Q: What does HSE12 give for ZnCuHf (#189)?
A: The density of states within about 0.2 eV of the Fermi level is 0.392 states/eV per atom.

Task: estimate the r2SCAN+SOC result for a neutral Si vacancy (site 2 of 4) in CaY3Si8 (P-4m2) (48-atom cell, from the pure elements) (remark: doubtful: it includes the strain energy of another functional's geometry).
Answer: formation energy -0.10 eV